DFT-r2SCAN run on NiCu2Sn4 in R-3m, No. 166 finished: density = 8.052 g/cm³, mean distance to the nearest neighbour = 2.582 Å, lattice constant a = 4.208 Å, lattice constant c = 26.66 Å, mean distance from the Ni site to its 8 nearest neighbours = 2.617 Å